Calculated properties

crystal, case, functional, remark, result
β-Si3N4(0001) with 6.0 F and 6.0 NH per nm², "etch step (*N)2SiF2 + HCl(g) → (*N)SiClF2 + *NH (HCl breaking the Si-N back bond; once the site has reacted with 1 HF; the site also has a dative bond to *NH2), 1.50 nm² cell", HSE06-D3(BJ)//r2SCAN+rVV10, one edge is a state of the slab's back, "calculated gap of the thin slab with its surface states (before the step) 5.00 eV; highest occupied level of the slab (before the step, relative to vacuum) -7.13 eV; lowest unoccupied level of the slab (before the step, relative to vacuum) -2.13 eV; calculated gap of the thin slab with its surface states (at the transition state) 5.01 eV"
α-cristobalite SiO2(101) with a single-silanol density of 4.9 nm⁻², "reaction O-H* + O-Zr(NMe2)3* → (O)2Zr(NMe2)2* + HNMe2 (later ligand exchange; following O-H* + Zr(NMe2)4 → O-Zr(NMe2)3* + HNMe2; the grafted Zr is bonded to one O and one OH of the surface), calculated in a cell of 1.63 square nanometers", r2SCAN+rVV10, the starting surface has a lower form, "calculated gap of the thin slab with its surface states (before the step) 3.79 eV; calculated gap of the thin slab with its surface states (at the transition state) 3.81 eV; calculated gap of the thin slab with its surface states (after the step, with any gaseous product gone) 3.80 eV"
Cl-Ge(111) surface with each top Ge atom singly terminated, "etch step (*Ge)3GeCl + F(g) → (*Ge)2GeClF + *Ge• (F• breaking the Ge-Ge back bond), computational cell spanning 1.25 nm² in the surface plane", HSE06-D3(BJ)//r2SCAN+rVV10, "its k-points omit Γ, so the gap may be too wide", "calculated gap of the thin slab with its surface states (before the step) 1.72 eV; highest occupied level of the slab (before the step, relative to vacuum) -6.53 eV; lowest unoccupied level of the slab (before the step, relative to vacuum) -4.81 eV"
"Si(100)-(2×1), with one H on each dimer atom", "etch step H2O2(g) → H2O (near the surface, with no covalent bond to it) + O (on a further Si and a further Si), with the surface's Si-Si parted (the first reaction of H2O2 near the Si-Si dimer bond of (*Si)2(*SiH)SiH; biaxially strained by -2%), 1.14 nm² cell", HSE06-D3(BJ)//r2SCAN+rVV10, "its k-points omit Γ, so the gap may be too wide", "calculated gap of the thin slab with its surface states (before the step) 2.12 eV; highest occupied level of the slab (before the step, relative to vacuum) -5.30 eV; lowest unoccupied level of the slab (before the step, relative to vacuum) -3.18 eV; calculated gap of the thin slab with its surface states (at the transition state) 1.53 eV; calculated gap of the thin slab with its surface states (with the products adsorbed) 2.08 eV"
"AlN(10-10) with NH2 and H coadsorbed on all surface Al and N sites, respectively (one per site)", "reaction N-AlMeCl* + NH2 → N-AlCl(NH2)* + Me (ligand's substitution by a radical; following N-H* + AlMe2Cl → N-AlMeCl* + CH4; the grafted Al is bonded to one N and one NH2 of the surface), calculated in a cell of 0.93 square nanometers", HSE06-D3(BJ)//r2SCAN+rVV10, -, "calculated gap of the thin slab with its surface states (before the step) 4.94 eV; highest occupied level of the slab (before the step, relative to vacuum) -6.44 eV; lowest unoccupied level of the slab (before the step, relative to vacuum) -1.50 eV; calculated gap of the thin slab with its surface states (after the step, with any gaseous product gone) 4.84 eV; highest occupied level of the slab (after the step, with any gaseous product gone, relative to vacuum) -6.36 eV; lowest unoccupied level of the slab (after the step, with any gaseous product gone, relative to vacuum) -1.53 eV"
"amorphous Si2N2O terminated with 1.7 NH2, 3.4 OH and 3.4 NH groups per nm²", "etch step (*NH)(*O)SiF2 + HF(g) + H2O(g) → (*NH)SiF3 + *OH + H2O(g) (HF breaking the Si-O back bond, with H2O as the proton's relay; once the site has reacted with 1 HF), at the Si (initially F 1.58/1.60 Å, O 1.62 Å, N 1.68 Å) where the 1.62 Å bond breaks, 1.18 nm² cell area", HSE06-D3(BJ)//r2SCAN+rVV10, "one patch of a glass that a learned potential made; one site of one small amorphous model; the saddle covers only a later part of the step; the surface is metastable, as it has a lower form", calculated gap of the thin slab with its surface states (at the transition state) 5.14 eV
"hydroxylated ZrO2(-111) of the monoclinic phase, with 4.5 bridging OH groups per nm²", "reaction O-H* + HfCp(NMe2)3 → O-Hf(C5H5)(NMe2)2* + HNMe2 (first ligand exchange), calculated in a cell of 1.33 square nanometers", HSE06-D3(BJ)//r2SCAN+rVV10, -, "calculated gap of the thin slab with its surface states (before the step) 5.54 eV; highest occupied level of the slab (before the step, relative to vacuum) -7.23 eV; lowest unoccupied level of the slab (before the step, relative to vacuum) -1.69 eV; calculated gap of the thin slab with its surface states (at the transition state) 3.84 eV; calculated gap of the thin slab with its surface states (after the step, with any gaseous product gone) 3.48 eV; highest occupied level of the slab (after the step, with any gaseous product gone, relative to vacuum) -5.20 eV"
"H-covered Si0.5Ge0.5(100) surface (2×1, 1 H on each dimer atom)", "etch step (*Ge)2(*SiH)Ge• + IF5(g) → (*Ge)2(*SiH)GeF + IF4(g) (the dangling bond taking F from IF5), computational cell spanning 1.22 nm² in the surface plane", HSE06-D3(BJ)//r2SCAN+rVV10, "its k-points omit Γ, so the gap may be too wide; one random arrangement of the alloy", "calculated gap of the thin slab with its surface states (before the step) 1.24 eV; highest occupied level of the slab (before the step, relative to vacuum) -5.15 eV; lowest unoccupied level of the slab (before the step, relative to vacuum) -3.92 eV; calculated gap of the thin slab with its surface states (at the transition state) 0.93 eV"
"hydroxylated α-Al2O3(0001), with 15.3 bridging OH per nm²", "reaction O-H* + (O)2SiCl2* → (O)3SiCl* + HCl (later ligand exchange; following O-H* + SiCl4 → O-SiCl3* + HCl and then O-H* + O-SiCl3* → (O)2SiCl2* + HCl; the grafted Si is bonded to two O of the surface), 1.37 nm² cell", r2SCAN+rVV10, -, "calculated gap of the thin slab with its surface states (before the step) 5.40 eV; calculated gap of the thin slab with its surface states (after the step, with any gaseous product gone) 5.37 eV"